DFT results

1. Cs2WO2S2 (No. 15): DFT-LDA (remark: doubtful: it includes the strain energy of another functional's geometry) formation energy per atom -1.8 eV/atom
2. ZrTiSi2 (Pmc21): r2SCAN meta-GGA formation energy per atom -0.9 eV/atom
3. Sc2InYN4 (Cmmm): PET-OMAD-S (machine-learned potential) formation energy per atom -1.4 eV/atom
4. Sc4ZrRh (No. 123): r2SCAN meta-GGA formation energy per atom -0.3 eV/atom